Compound, System, Theory, Remark, "Integrated IR absorption intensity per cell, polarised along the surface normal [km/mol]"
amorphous SiO2 with a surface OH density of 4.1 nm⁻², "band of the Si-O stretch of OH bonded to Si (mixed with the Si-O stretch of O bonded to Hf and Si; the higher in wavenumber of 2 such; one mode per cell) at the reacting site after the step O-H* + O-HfCl3* → (O)2HfCl2* + HCl (earlier: HfCl4 binds at O-H and loses Cl as HCl), lateral cell size 1.5 nm²", PBEsol, "not checked against measurements; one small patch, and a learned potential made the glass; the product may have lower forms", 32
p(2×2) asymmetric-dimer phase of bare Si(100), "band of the C-C stretch of CH3 bonded to C (mixed with the rock of CH3 bonded to C; the highest in wavenumber of 3 such; 3 modes per cell) at the reacting site after the step Hf(NEtMe)4 → Hf(NEtMe)3* + NEtMe*, lateral cell size 1.2 nm²", r2SCAN+rVV10, not checked against measurements; the product may have lower forms, 7.4
β-Si3N4(0001) with 6.0 NH2 and 6.0 NH per nm², "band of the symmetric N-H stretch of weakly hydrogen-bonded NH2 bonded to Hf and Si (2 modes per cell) at the reacting site after the step N-HfCl3* + N2H4 → N-HfCl2(NHNH2)* + HCl (earlier: HfCl4 binds at N-H and loses Cl as HCl), 1.5 nm² cell", PBEsol, not checked against measurements; the product may have lower forms, 23